Computed values

formation of [B(C₄H₄O₆)(OH)₂]⁻ from [B(C₄H₄O₆)(OH)] and H₂O in aqueous solution with release of H⁺, ligand, in any protonation state: L-tartrate | r²SCAN-D4/SMD//B3LYP-D4 with no outer waters and a literature proton hydration energy (remark: the same calculation in ωB97M-V/SMD missed its lab check; the method's mean absolute error on like measurements is 4.0 log units) | pKa at 25 °C -0.5
amorphous In-Ga-Zn-O (In:Ga:Zn = 1:3:6), O atom (bonded to 1 In, 1 Ga and 2 Zn; to 1 In and 3 Zn without the defect; 1.72 Å from the defect) at an O vacancy (charge 0; the missing O was bonded to 2 Ga and 1 Zn; nearest metals Ga at 1.0 Å, Ga at 2.0 Å, Zn at 2.4 Å, Zn at 3.1 Å and Zn at 3.6 Å) | r2SCAN meta-GGA (remark: such values missed their lab check; a learned potential made the glass) | quadrupole coupling C_Q of ¹⁷O 2.95 MHz | field-gradient asymmetry η 0.89